formula	space group	case	functional	remark	result
Rb2Au2SeTe	No. 38	(0 1 0) surface, 3.5 Å thick	HSEsol	doubtful: the cells may differ in a second way, such as a distortion that only some of them made, so their differences needn't come from the stated change	IP 4.54 eV
4M-YSeF	-	P substituting for Se (site 4 of 4), 1 out of 16	r²SCAN+rVV10	-	calculated largest gap near E_F 1.845 eV; calculated HOMO-LUMO gap 0.385 eV
MoReSn2S8	No. 187	-	r²SCAN+D3(BJ)	-	lattice parameter a 3.397 Å; lattice parameter c 24.17 Å
Zr2Ir2FeCo	C2/m	-	PBEsol+DMFT	-	calculated bandgap energy 0.00 eV
NaScP2S6	No. 43	Mg substituting for Sc, 1 out of 4	optPBE-vdW	-	total magnetization of the cell 0.972 μB; largest on-site spin moment 0.065 μB
Pb6Te3Se2S	No. 25	-	r²SCAN	-	mean atomic volume 31.9 Å^3/atom
ζ-Ti4N3	-	(11-20) surface, 4.5 Å thick	HSE	-	DOS within ~0.2 eV of E_F 0.425 states/eV per atom
SrFe2In3	No. 63	Ru substituting for Fe, 1 out of 8	r²SCAN	not the ground state	DOS within ~0.4 eV of E_F 0.540 states/eV per atom; DOS spin polarization near E_F -27.05 %; total magnetization of the cell 18.56 μB; largest on-site spin moment 2.902 μB